DFT results

crystal & system & theory & remark & result \\
\hline
diamond (carbon) & substitutional N adjacent to substitutional Be (N$_\text{C}$–Be$_\text{C}$), 0 charge state, S = 1/2, symmetry close to Cs & r2SCAN on HSE06 geometries & - & net unpaired spin on all beryllium atoms combined 0.10 electrons; net unpaired spin on all carbon atoms combined 0.90 electrons; net unpaired spin on all nitrogen atoms combined 0.00 electrons \\
Ge dangling bond (backed by two O and one Ge) with added Cl near the interface of GeO2 on Ge(001) (model 2) & d$_{int}$ = 1.2 Å (in a-GeO$_2$, from interface #1) & r²SCAN & one site in one model; the site was built around H, so may be tight; a lower structure may be missing; not checked against measurements & dissociation energy for release of a free Cl atom, defect charge q = 0 in both initial and final states 3.42 eV; Cl binding energy with respect to the isolated atom, Fermi energy at the valence-band edge of Ge (positive if binding is favourable) 3.11 eV; E$_b$ vs. free Cl atom (E$_F$ at Ge midgap, positive if bound) 3.24 eV; E$_b$ vs. free Cl atom (E$_F$ = E$_C$ of Ge, positive if bound) 3.29 eV \\
SiH$_3$CH$_3$* → CH$_3$* + SiH$_3$* on F-precovered, Si-terminated Mo$_3$Si(110) (17.7 F/nm²) & surface cell area 1.35 nm² & RPBE//rev-vdW-DF2 & not checked against measurements; the surface itself rearranges; the layer rearranges into a higher form than its reference, and a lower one may exist & reaction energy with each species adsorbed separately 3.60 eV \\
a-InGaZnO (In:Ga:Zn = 1:3:6) & Ga atom (bonded to 4 O at 1.79 to 1.88 Å), pristine structure from quench run 7 & HSE06 on r2SCAN geometries & such values missed their lab check; a learned potential made the glass & ⁷¹Ga C_Q -17.3 MHz \\
a-InGaZnO (In:Ga:Zn = 3:2:1) & O atom (bonded to 2 In and 2 Ga at 1.94 to 2.46 Å), pristine structure from quench run 3 & HSE06 on r2SCAN geometries & such values missed their lab check; a learned potential made the glass & ¹⁷O quadrupolar coupling constant C_Q 5.00 MHz \\
reaction Ir(EtCp)(cod)* → Ir(cyclo[CCH2CH2CHCHCH2CH2CH])(EtCp)* + H* on Ir(211) precovered with 5.5 H per nm² & 1.82 nm² cell, cod: 1,5-cyclooctadiene & harmonic transition-state theory on rev-vdW-DF2 & this method missed its lab check on clean surfaces' barriers; the barrier may be far too high, as the path may not begin at the reactant's lowest pose; any barrier to entering the layer is left out; may be too fast, as any rise to the separated fragments isn't counted & log10 of the probability of reaction per impinging gas molecule at 300 °C, provided the layer does not block it 0.0 \\
Bi diffusion in bulk Rh & - & GGA-PBEsol & the same calculation in r2SCAN missed its lab check & E(substitutional Bi) − E(most stable Bi state there) 0.00 eV; energy of the Bi–vacancy complex on Rh sites above the most stable Bi configuration there 1.40 eV \\
c-boron arsenide & Zn interstitial defect (Zn$_\text{i}$), charge state +2 & r2SCAN + T-matrix & not checked against measurements & ν$_{res}$, lowest resonant scattering frequency of phonons, sharp or broad, from phase shifts 3.9 THz \\
gas-phase silylation Co(EtCp)2 + SiH4 → Co(EtCp)(SiH3) + EtCpH & EtCpH: 1-ethylcyclopentadiene & transition-state theory with Eckart tunneling on ωB97M-V//ωB97X-D3(BJ) & not checked against measurements; part of the path wasn't followed, so the barrier may be higher; needs a change of spin, so may be far slower & log10 of the reaction probability per collision (100 °C, doublet path, high-pressure limit) -24.3; log10 of the reaction probability per collision (200 °C, doublet path, high-pressure limit) -20.1; log10 of the reaction probability per collision (300 °C, doublet path, high-pressure limit) -17.4; log10 of the reaction probability per collision (400 °C, doublet path, high-pressure limit) -15.4 \\
monoclinic zirconium dioxide & Ta substitutional on Zr adjacent to a N substitutional on O (Ta$_\text{Zr}$–N$_\text{O}$), charge +1, spin 1/2, on the O site with 3 Zr at a mean 2.09 Å, about C1 symmetry, nucleus: Zr with 6 O at 2.03 to 2.26 Å and 1 N at 2.25 Å, 2.25 Å from the atom with the most spin & HSE06 & hardly checked against measurements for such a metal; this charge is never the stable one; the isotropic part lacks core polarization & b(⁹¹Zr) (axial hf coupling, A∥ = a + 2b) 0.53 MHz \\
*Ru(CO)$_5$ + *O → *Ru(CO)$_4$ + *CO$_2$ on Ru(0001) & - & optB88-vdW//rev-vdW-DF2 & the same calculation in rev-vdW-DF2 missed its lab check; a ligand is bound by another atom than usual; the barrier may be far too high, as the path may not begin at the reactant's lowest pose; the path's real top is probably higher; only an estimate, as no saddle converged & activation barrier with respect to the separately adsorbed reactants 1.51 eV \\
a-In-Zn-O (cation ratio In:Zn = 1:1) & O atom (bonded to 2 In and 1 Zn; to 3 In and 1 Zn without the defect; 3.04 Å from the defect) at an O vacancy holding one H (charge -1; as H on metal; the missing O was bonded to 3 In; nearest metals In at 2.1 Å, In at 2.2 Å, In at 2.3 Å, Zn at 3.1 Å and Zn at 3.2 Å) & HSE06 on r2SCAN geometries & such values missed their lab check; a learned potential made the glass; it may ionize in a larger cell; metals trap two of the electrons, and in HSE06 such forms are almost never as stable as charge +1 & ¹⁷O quadrupolar coupling constant C_Q 1.70 MHz \\